When Ga4Ir2Sc(0001) (#166) (t_film = 6.9 Å) is calculated with r²SCAN+D3(BJ)+SOC, the calculated electronic band gap is 0.00 eV. When Y incorporated on the Lu sublattice in double perovskite BiLuSr2O6 (on 1 of 4 sublattice sites) is calculated with r²SCAN+D3(BJ), the energy of substitution is 0.05 eV. When TiSiO4(001) (#14) (t_film = 9.5 Å) is calculated with r²SCAN, the ionization potential (IP) is 6.67 eV. When Al2InSc2N5(010) (#44) (t_film = 6.6 Å) is calculated with r²SCAN, the EA is 2.29 eV.